crystal, symmetry, system, method, remark, result
monoclinic Na2CN2, C2/m, -, r2SCAN, -, r2SCAN Boltzmann-transport lattice thermal conductivity κl along the best-conducting direction at 300 K 6.28 W/(m K)
tetragonal In2CdGeAs4 (110), I-42m, -, r²SCAN+rVV10, -, specific surface energy 0.70 J/m²
monoclinic GaCdCuS3, Cc, -, r²SCAN+rVV10, -, modulus of elasticity in shear 27 GPa; modulus of elasticity in tension 73 GPa
cubic In3O4 (100), Fd-3m, -, r2SCAN, -, work function Φ 3.59 eV
pyrite-type CdS2, -, -, r2SCAN, -, net spin moment 0.00 μB/atom
tetragonal ordered MgSe0.2S0.8, I4/mmm, -, HSE06, -, "lattice contribution to the thermal conductivity at 300 K, maximum over all directions (Boltzmann transport, HSE06) 7.88 W/(m K)"
cubic ordered Mg0.25Hg0.75Se, P-43m, -, r²SCAN+rVV10, -, V/N 28.2 Å³/atom
tetragonal Pr5GeSi2, I4/mcm, -, r2SCAN, 4f moments left out, net spin moment 0.12 μB/atom
Ti4ON, P2/m, (201) surface, r2SCAN, -, work function Φ 3.93 eV
NiAs-type TiSb (10-12), -, -, r²SCAN+rVV10, -, work function Φ 4.17 eV
monoclinic Na3BP2, P21/c, -, HSE06, -, calculated band gap 2.61 eV
tetragonal GaCuCl4, P-42c, -, r2SCAN, -, enthalpy of formation -1.11 eV/atom
monoclinic Bi4Tl7Cs3, C2/m, -, "Meep, on r²SCAN+rVV10", -, WGP extinction ratio at 248 nm 14.7 dB; optical transmission through the wire-grid polarizer (WGP) at 248 nm 41 %
trigonal Zn4Ni3Li2, P-3m1, -, r2SCAN, -, modulus of elasticity in shear 42 GPa; modulus of elasticity in tension 110 GPa
orthorhombic Hf3ScN4, Cmmm, spin-orbit: if heavy, "Ziman's formula (on r²SCAN's electron-phonon coupling, with PBEsol's spin-orbit correction)", -, "d ln ρe-ph/dT at T = 300 K (r2SCAN, SOC-corrected where applicable) 0.430 % per K"
tetragonal Sn2InBr5 (001), I4/mcm, -, r²SCAN+rVV10, -, ionization energy 6.12 eV
monoclinic Al2Mn3B2, P2/m, -, r2SCAN, -, modulus of elasticity in shear 103 GPa; modulus of elasticity in tension 241 GPa
Ca2Ru3Ir2B4, Fmmm, -, "r²SCAN, with independent particles", -, k_film(365 nm) 1.93; film RI at 365 nm 2.67
triclinic Sr2Li2Ge5O13, P-1, temperature: 300, "Boltzmann equation in PET-MAD, on a structure that the potential relaxed and DFT didn't", -, "off-diagonal fraction κOD/κL at 300 K (phonon Boltzmann transport, MLFF) 42.00 %; fraction of the scattering of heat-carrying phonons arising from four-phonon (4ph) processes at 300 K in a Boltzmann transport calculation with a machine learning interatomic potential (MLIP) 14.0 %; MLIP-BTE mean free path Λ50 at 50% thermal conductivity accumulation at 300 K 8.1 nm; aa component of the lattice thermal conductivity tensor at 300 K (phonon Boltzmann equation, ML interatomic potential) 1.49 W/(m K); lattice thermal conductivity along the b axis at 300 K from the Boltzmann transport equation with a machine-learning potential 1.05 W/(m K); phonon thermal conductivity along the c axis at 300 K from the BTE with an ML potential 1.49 W/(m K)"
cubic Sn3Ru4Sc, Im-3m, spin-orbit: if heavy, "derived from Eliashberg theory (on r²SCAN's linear response, with PBEsol's spin-orbit correction)", -, pair-breaking current density in the absence of defects 0.00 MA/cm²
tetragonal NiZnGeO4, P4122, -, r²SCAN+U, -, "thermal-conductivity-weighted median phonon mean free path Λ50 at 300 K (Boltzmann transport, r2SCAN with Hubbard U) 179.8 nm; four-phonon scattering fraction for heat-carrying modes at 300 K from the Boltzmann transport equation with r2SCAN+U 3.0 %"
NaCa3IrO6, R-3c, -, r2SCAN, -, max. atomic moment 0.80 Bohr magnetons; magnetization 0.00 T
SmScO3, Pnma, -, r2SCAN, 4f moments left out, net spin moment 0.00 μB/atom
orthorhombic AlGa2N3, Cmc21, -, HSE06, -, enthalpy of formation -0.88 eV/atom